{"compound": "monoclinic Mo₂V", "space_group": "P2₁/m", "method": "DFT-PBEsol", "density of states within about 0.2 eV of the Fermi level [states/eV per atom]": 0.608, "shear modulus (Hill average) [GPa]": 104.7, "Young's modulus (Hill average) [GPa]": 276.4, "Poisson's ratio (Hill average)": 0.319, "longitudinal speed of sound in a polycrystal [km/s]": 6.527, "transverse speed of sound in a polycrystal [km/s]": 3.363}
{"compound": "tetragonal chromium monosilicide(101)", "space_group": "P4/nmm", "system": "10.3 Å film", "method": "hybrid DFT (HSE06)", "density of states within about 0.2 eV of the Fermi level [states/eV per atom]": 0.261}
{"compound": "ThBrCl", "space_group": "P21/m", "method": "rev-vdW-DF2", "remark": "doubtful", "density of states within about 0.2 eV of the Fermi level [states/eV per atom]": 0.466}
{"compound": "InSb2Se", "space_group": "R3m", "system": "sheet, 1 layer", "method": "DFT (r2SCAN)", "density of states within about 0.2 eV of the Fermi level [states/eV per atom]": 0.573}
{"compound": "hexagonal Mo₂CSi(112̄0)", "space_group": "P6̄m2", "system": "4.4 Å film", "method": "r²SCAN+SOC", "density of states within about 0.2 eV of the Fermi level [states/eV per atom]": 0.666}
{"compound": "tetragonal FeSc₂Mg(110)", "space_group": "P4/mmm", "system": "11.0 Å film", "method": "hybrid DFT (HSE06)", "density of states within about 0.2 eV of the Fermi level [states/eV per atom]": 0.517}
{"compound": "Al₂CuAg₃", "system": "slab model of the (110) surface, about 9 Å thick (on the ordered crystal's own axes)", "method": "HISS", "remark": "doubtful", "density of states within about 0.2 eV of the Fermi level [states/eV per atom]": 0.236}
{"compound": "monoclinic Al₃Ga₂Mg₂(110)", "space_group": "C2/m", "system": "11.2 Å film", "method": "r²SCAN+D4", "remark": "doubtful", "density of states within about 0.2 eV of the Fermi level [states/eV per atom]": 0.312}
{"compound": "tetragonal Pt₅Cr(110)", "space_group": "P4/mmm", "system": "5.7 Å film", "method": "DFT-PBEsol", "remark": "doubtful", "density of states within about 0.2 eV of the Fermi level [states/eV per atom]": 1.338, "spin polarisation near the Fermi level [%]": 6.90, "largest spin moment on one atom [μB]": 2.795}
{"compound": "monoclinic GaIr₂Ti₈(001)", "space_group": "C2/m", "system": "11.9 Å film", "method": "hybrid DFT (HSE06)", "density of states within about 0.2 eV of the Fermi level [states/eV per atom]": 0.567}
{"compound": "InAu", "system": "slab model of the (001) surface, about 13 Å thick", "method": "DFT (r2SCAN)", "remark": "doubtful", "density of states within about 0.2 eV of the Fermi level [states/eV per atom]": 0.347}
{"compound": "orthorhombic Ir₃W(100)", "space_group": "Pmmn", "system": "8.7 Å film", "method": "r²SCAN+SOC", "density of states within about 0.2 eV of the Fermi level [states/eV per atom]": 0.706}
{"compound": "tetragonal ZnHfMg(100)", "space_group": "P4/nmm", "system": "9.6 Å film", "method": "HSEsol+SOC", "density of states within about 0.2 eV of the Fermi level [states/eV per atom]": 0.461}
{"compound": "rhombohedral Pt₄Rh(0001)", "space_group": "R3̄m", "system": "11.2 Å film", "method": "DFT-PBEsol", "density of states within about 0.2 eV of the Fermi level [states/eV per atom]": 1.880}
{"compound": "hexagonal Cu₂ScMg(101̄0)", "space_group": "P6₃/mmc", "system": "3.8 Å film", "method": "hybrid DFT (HSE06)", "density of states within about 0.2 eV of the Fermi level [states/eV per atom]": 0.540}
{"compound": "monoclinic Al₅Cu₄Co(100)", "space_group": "C2/m", "system": "20.0 Å film", "method": "DFT-PBEsol", "density of states within about 0.2 eV of the Fermi level [states/eV per atom]": 0.390}